First-principles data

Crystal; System; Method; Remark; Intrinsic Ec from the steepest slope of the path (forward) [MV/cm]; Ideal coercive field from the steepest point of the switching energy profile, backward [MV/cm]
polar o-ZrO₂ co-doped on the cation sublattice with La (6.25%) and Mo (3.12%); no applied stress, one quasirandom Zr₂₉La₂MoO₆₄ supercell, single-domain homogeneous reversal, Pbcm-mediated, O crossing from one side of the cation planes to the other; r2SCAN; "the same calculation in r2SCAN+rVV10 missed its lab check; real films switch at far lower fields"; 14.2; 14.1
polar orthorhombic (Pca21) Hf0.5Zr0.5O2 with Sr on 3.12% of the cation sites and compensating vacancies on 1.56% of the O sites; (111) film at -2% biaxial strain, one quasi-random Zr16Hf15SrO63 cell, uniform polarization reversal with oxygen crossing the cation planes, through Pbcm; r2SCAN; "the same calculation in r2SCAN+rVV10 missed its lab check; real films switch at far lower fields"; 16.7; 19.2
wurtzite AlN with Mg on 8.33% of the cation sites and Si on 8.33% of the cation sites; (0001) film at +1% biaxial strain, one quasi-random Al40Mg4Si4N48 cell, uniform polarization reversal through the layered hexagonal structure; LDA; "the same calculation in r2SCAN+rVV10 missed its lab check; real films switch at far lower fields"; 31.7; 31.7
wurtzite GaN alloyed with Zn and Ge at 16.7% and 16.7% of the cation sites, respectively; fully relaxed, one Ga₃₂Zn₈Ge₈N₄₈ SQS, uniform switching through the layered hexagonal (P6_3/mmc) structure; LDA; "the same calculation in r2SCAN+rVV10 missed its lab check; real films switch at far lower fields"; 40.3; 40.3
polar Pca2₁ Hf₀.₅Zr₀.₅O₂ containing Er on 6.25% of cation sites together with compensating O-site vacancies on 1.56% of O sites; (001) film, 0% biaxial strain, Hf₁₅Zr₁₅Er₂O₆₃ SQS cell, homogeneous polarization switching with polar and spacer layers interchanged; r2SCAN+rVV10; "this method missed its lab check; real films switch at far lower fields"; 10.8; 8.6
wurtzite AlN alloyed with Mg and Ge at 12.5% and 12.5% of the cation sites, respectively; fully relaxed, one Al₃₆Mg₆Ge₆N₄₈ SQS, uniform switching through the layered hexagonal (P6_3/mmc) structure; r2SCAN+rVV10; "this method missed its lab check; real films switch at far lower fields"; 31.5; 31.0
wurtzite AlN with 4.17% Fe on the cation sublattice; fully relaxed, one Al₄₆Fe₂N₄₈ SQS, uniform switching through the layered hexagonal (P6_3/mmc) structure; r2SCAN; "the same calculation in r2SCAN+rVV10 missed its lab check; real films switch at far lower fields"; 32.0; 32.0
Ce-doped polar orthorhombic Hf₀.₅Zr₀.₅O₂ (Pca2₁) with Ce on 12.5% of cation sites; (001) thin film, in-plane biaxial strain 0%, one Hf₁₄Zr₁₄Ce₄O₆₄ quasirandom supercell, homogeneous ferroelectric switching with the path passing through the tetragonal polymorph; r2SCAN+rVV10; "this method missed its lab check; real films switch at far lower fields"; 10.2; 9.6
wurtzite BeO with 8.33% Mg on the cation sublattice; fully relaxed, one Be₄₄Mg₄O₄₈ SQS, uniform switching through the layered hexagonal (P6_3/mmc) structure; LDA; "the same calculation in r2SCAN+rVV10 missed its lab check; real films switch at far lower fields"; 46.3; 46.0
polar o-ZrO₂ co-doped on the cation sublattice with Ba (6.25%) and Ta (12.5%); cell relaxed to zero stress, single Zr₂₆Ta₄Ba₂O₆₄ SQS, all units switched together via the tetragonal structure; r2SCAN; "the same calculation in r2SCAN+rVV10 missed its lab check; real films switch at far lower fields"; 8.6; 10.7
wurtzite AlN alloyed with Mg and Ti at 16.7% and 16.7% of the cation sites, respectively; (0001) epitaxial film, biaxial strain of +1%, alloy modelled by one Al₃₂Mg₈Ti₈N₄₈ SQS, spatially uniform P reversal passing through hexagonal BN-like layers; r2SCAN+rVV10; "this method missed its lab check; real films switch at far lower fields"; 19.6; 19.2
wurtzite GaN with Be on 4.17% of the cation sites and Ti on 4.17% of the cation sites; stress-free, one quasi-random Ga44Be2Ti2N48 cell, uniform polarization reversal through the layered hexagonal structure; r2SCAN; "the same calculation in r2SCAN+rVV10 missed its lab check; real films switch at far lower fields"; 34.3; 33.7